Computed values

We ran PBE on the (100) facet of Pb6S5Se (space group C2/m, No. 12) (18.9 Å film) and found that its electron affinity is 4.1 eV.